* zincite (ZnO), S–Cu defect pair (S$_{O}$–Cu$_{Zn}$), charge 0, spin 1/2, about Cs symmetry, nucleus: Zn with 3 O at 1.96 Å and 1 S at 2.25 Å, 3.66 Å from the atom with the most spin, mean of 2 alike: DD-PBE0 on HSE06 geometries C$_{Q}$(⁶⁷Zn) 8.23 MHz, atomic spin population (Voronoi partitioning) 0.002 electrons